{"formula": "Pt₆Sr₂Si (101̄1) surface", "sg": "R3̄m, No. 166", "xc": "DFT (r2SCAN)", "workfunction [eV]": 3.71}
{"formula": "GaCu₂Sr₂ (100) surface", "sg": "Immm, No. 71", "xc": "DFT (r2SCAN)", "workfunction [eV]": 2.14}
{"formula": "Th₂O₂Se (101̄2) surface", "sg": "P3̄m1, No. 164", "xc": "DFT (r2SCAN)", "workfunction [eV]": 2.69}
{"formula": "Ni₂Ge (dinickel germanide)", "sg": "P6̄2m, No. 189", "case": "(101̄1) facet, treated as non-magnetic", "xc": "DFT (PBEsol)", "workfunction [eV]": 4.69}
{"formula": "Sn₂Ir (201) surface", "sg": "Cmce, No. 64", "xc": "DFT (r2SCAN)", "workfunction [eV]": 4.62}
{"formula": "AuI", "sg": "Cmcm", "case": "(100) surface", "xc": "r2SCAN+rVV10", "workfunction [eV]": 5.27}
{"formula": "ZnNiAs (010) surface", "sg": "Pnma, No. 62", "case": "treated as non-magnetic", "xc": "DFT (r2SCAN)", "workfunction [eV]": 4.55}
{"formula": "BiRh₃Mn₂ (101̄4) surface", "sg": "P3̄m1, No. 164", "xc": "DFT (r2SCAN)", "workfunction [eV]": 4.39}
{"formula": "Ga₂ZnZr (212) surface", "sg": "P4/mmm, No. 123", "xc": "DFT (r2SCAN)", "workfunction [eV]": 4.12}
{"formula": "Ga₂Ti₅ (101̄) surface", "sg": "P2₁/m, No. 11", "xc": "DFT (PBEsol)", "workfunction [eV]": 3.95}
{"formula": "Pt₄Th₃ (415̄0) surface", "sg": "R3̄, No. 148", "xc": "DFT (r2SCAN)", "workfunction [eV]": 3.18}
{"formula": "Sn₃Ni₅Li (101̄0) surface", "sg": "P6₃22, No. 182", "xc": "DFT (r2SCAN)", "workfunction [eV]": 4.30}
{"formula": "AlTaN2", "sg": "P63/mmc", "case": "(10-12) surface", "xc": "DFT (r2SCAN)", "workfunction [eV]": 4.37}
{"formula": "RhNi₂Y₃Sb₃ (112̄0) surface", "sg": "P3m1, No. 156", "case": "treated as non-magnetic", "xc": "DFT (r2SCAN)", "workfunction [eV]": 3.67}
{"formula": "HgPt₄La (131) surface", "sg": "Cmmm, No. 65", "xc": "DFT (r2SCAN)", "workfunction [eV]": 4.37}
{"formula": "GaBa₂GeN (201̄) surface", "sg": "P2₁/m, No. 11", "xc": "r2SCAN+rVV10", "workfunction [eV]": 2.65}
{"formula": "BeTiSi (101̄2) surface", "sg": "P6₃/mmc, No. 194", "xc": "DFT (r2SCAN)", "workfunction [eV]": 4.61}
{"formula": "GaPtCu₂ (212) surface", "sg": "P4/mmm, No. 123", "xc": "r2SCAN+rVV10", "workfunction [eV]": 4.75}
{"formula": "FeCoP2", "sg": "P21/m", "case": "(10-1) surface, no spin", "xc": "DFT (r2SCAN)", "workfunction [eV]": 5.30}
{"formula": "Pd₂Y₃ (112̄0) surface", "sg": "R3̄, No. 148", "xc": "DFT (r2SCAN)", "workfunction [eV]": 2.93}
{"formula": "L21 AlHfCo₂ (221) surface", "xc": "DFT (r2SCAN)", "workfunction [eV]": 3.70}
{"formula": "Os₅Ti₄Ge (010) surface", "sg": "C2/m, No. 12", "xc": "DFT (r2SCAN)", "workfunction [eV]": 4.76}
{"formula": "Sn₄Co₃ (510) surface", "sg": "C2/m, No. 12", "xc": "DFT (r2SCAN)", "workfunction [eV]": 4.41}
{"formula": "GaCo₃FeTi₂Ge (112̄0) surface", "sg": "R3m, No. 160", "xc": "DFT (r2SCAN)", "workfunction [eV]": 4.43}
{"formula": "Zr₂Hf (001) surface", "sg": "Cmcm, No. 63", "xc": "DFT (r2SCAN)", "workfunction [eV]": 4.30}
{"formula": "Bi₂Li₅K₃ (0001) surface", "sg": "P3̄m1, No. 164", "xc": "r2SCAN+rVV10", "workfunction [eV]": 2.04}
{"formula": "Ti2Fe4BeAl", "sg": "P4/mmm", "case": "(111) surface", "xc": "DFT (r2SCAN)", "workfunction [eV]": 3.74}
{"formula": "CuTiRuO6", "sg": "Cmmm", "case": "(010) surface", "xc": "DFT (r2SCAN)", "workfunction [eV]": 7.07}
{"formula": "RuIrSn8", "sg": "C222", "case": "(010) surface", "xc": "DFT (r2SCAN)", "workfunction [eV]": 4.46}
{"formula": "GdNi4Al", "sg": "Cmmm", "case": "(041) surface", "xc": "DFT (r2SCAN)", "workfunction [eV]": 3.92}
{"formula": "C54 titanium digermanide (100) surface", "xc": "r2SCAN+rVV10", "workfunction [eV]": 4.67}
{"formula": "Co₂SiP (110) surface", "sg": "C2/m, No. 12", "case": "treated as non-magnetic", "xc": "DFT (r2SCAN)", "workfunction [eV]": 5.01}